crystal & space group & system & theory & remark & formation energy [eV] \\
\hline
In3 N8 Sc2 Y3 & C2/m, #12 & neutral In-site vacancy (site 1 of 2), 32-atom supercell, elemental reference states & r2SCAN & - & 5.59 \\
Ag4 As3 Ba2 Bi1 & P-4m2, #115 & neutral Ag-site vacancy (site 1 of 3), 30-atom supercell, elemental reference states & PBEsol & - & 0.76 \\
In6GaAs6Sb & P1 & neutral In interstitial, 28-atom cell, from the pure elements & r2SCAN+D4 & doubtful & 2.40 \\
Pb4 S3 Te1 & Pm, #6 & neutral Pb-site vacancy (site 1 of 4), 32-atom supercell, elemental reference states & LDA & - & 2.05 \\
Fe1 S1 Se1 & P2$_1$3, #198 & neutral Se-site vacancy, 24-atom supercell, elemental reference states & rMS-RPBEl & doubtful: it includes the strain energy of another functional's geometry & 3.60 \\
At2 Cl2 Cs2 Pb1 & I4/mmm, #139 & neutral antisite At on the Cl sublattice, 35-atom supercell, elemental reference states & HSE06 & doubtful: it includes the strain energy of another functional's geometry & 0.99 \\
Al1 As1 B3 N3 & Pm, #6 & neutral N-site vacancy (site 1 of 3), 32-atom supercell, elemental reference states & LDA & - & 3.63 \\
TiMo3S2Se6 & P3m1 & neutral S vacancy (site 2 of 2), 48-atom cell, from the pure elements & LDA & doubtful: it includes the strain energy of another functional's geometry & 3.76 \\
Al3 Co1 Ni2 Ru2 & R3m, #160 & neutral antisite Ni on the Co sublattice, 32-atom supercell, elemental reference states & PBEsol & - & -0.27 \\
Al2 Ga2 N1 P3 & R3m, #160 & neutral P-site vacancy (next to 1 Al and 3 Ga), 32-atom supercell, elemental reference states & PET-OMat-S (machine-learned potential) & - & 2.75 \\
Cu1 Mo1 Ti1 & P4/nmm, #129 & neutral antisite Cu on the Ti sublattice, 24-atom supercell, elemental reference states & PET-OMAD-S (machine-learned potential) & - & 1.25 \\
Au1 Br3 Fr4 & Cmmm, #65 & neutral antisite Br on the Au sublattice, 32-atom supercell, elemental reference states & r2SCAN+rVV10 & - & -3.86 \\
Cr4Hf2Ge5 & Ibam & neutral Hf vacancy, 44-atom cell, from the pure elements & PBEsol & doubtful & 1.93 \\
Si7 Sn5 & Pmm2, #25 & neutral Si-site vacancy (site 5 of 7), Sn-rich environment, 24 atoms per supercell & r2SCAN & - & 2.65 \\
Co1 Cu2 Pd9 & P4/mmm, #123 & neutral antisite Pd on the Cu sublattice, 48-atom supercell, elemental reference states & PET-OMat-S (machine-learned potential) & not the ground state & 0.25 \\
N2 Sc1 Y1 & Pmm2, #25 & neutral Sc-site vacancy (site 2 of 4), 32-atom supercell, elemental reference states & HSE06 & doubtful: it includes the strain energy of another functional's geometry & 10.68 \\
S5 Se5 Sn4 V1 & P3m1, #156 & neutral interstitial Li atom, 45-atom supercell, elemental reference states & BEEF-vdW & doubtful: it includes the strain energy of another functional's geometry & -1.64 \\
MgCdZnSe3 & P3m1 & neutral Mg vacancy (site 2 of 2), 48-atom cell, from the pure elements & r2SCAN+SOC & doubtful: it includes the strain energy of another functional's geometry & 5.24 \\
Cd2Zn2S3Se & P3m1 & neutral Xe interstitial, 32-atom cell, from the pure elements & PBEsol & - & 5.04 \\
CuAl$_2$O$_4$ spinel & - & neutral O-site vacancy, 28-atom supercell, elemental reference states & N12 & doubtful: it includes the strain energy of another functional's geometry & 2.70 \\
Fe1 Hf2 Pt1 Sb2 & I-42d, #122 & neutral antisite Fe on the Sb sublattice, 24-atom supercell, elemental reference states & SevenNet-l3i5 (machine-learned potential) & - & 2.14 \\
La5 P4 Sb1 & C2/m, #12 & neutral La-site vacancy (next to 6 P), 30-atom supercell, elemental reference states & PBEsol & - & 6.93 \\
tetragonal GeP & - & neutral interstitial H atom, P-rich environment, 32 atoms per supercell & r2SCAN & - & 0.96 \\
Al1 Ga5 P5 Sb1 & Pmm2, #25 & neutral P-site vacancy (site 4 of 5), 24-atom supercell, elemental reference states & PBEsol & - & 2.50 \\
rock-salt AgBr & - & neutral Br-site vacancy, Br-rich environment, 32 atoms per supercell & PBEsol & - & 1.46 \\
Al1 Ga7 P8 & Cm, #8 & neutral interstitial Li atom, 32-atom supercell, elemental reference states & MACE-MPA-0+D3(BJ) (machine-learned potential) & - & -0.22 \\
Ni1 Pt1 Sb4 & P2/m, #10 & neutral antisite Pt on the Sb sublattice (next to 2 Ni, 1 Pt and 1 Sb), 24-atom supercell, elemental reference states & PET-OMat-S (machine-learned potential) & - & 1.12 \\
Ga3 Ni4 Si1 Y2 & P-4m2, #115 & neutral antisite Ni on the Ga sublattice (4-fold site), 30-atom supercell, elemental reference states & SOGGA & doubtful: it includes the strain energy of another functional's geometry & 1.02 \\
Ge2 Pt1 & P-1, #2 & neutral Pt-site vacancy, Ge-rich environment, 36 atoms per supercell & MACE-MPA-0 (machine-learned potential) & - & 1.77 \\
Cd2ZnS2Te & P3m1 & neutral Cd vacancy (site 1 of 4), 36-atom cell, from the pure elements & r2SCAN & - & 3.89 \\
Al2 C2 Cr1 Hf3 & P3m1, #156 & neutral Al-site vacancy (12-fold site), 32-atom supercell, elemental reference states & r2SCAN+rVV10 & - & 3.10 \\
In2 O6 Sn1 Sr1 & R3, #146 & neutral In-site vacancy (site 2 of 2), 40-atom supercell, elemental reference states & HSE06 & doubtful: it includes the strain energy of another functional's geometry & 9.62 \\